- ordered AlSb0.75P0.25 in P-43m, No. 215, [111] axis strained by +3%, remaining dimensions unchanged: WC mean electron mass 0.20 electron masses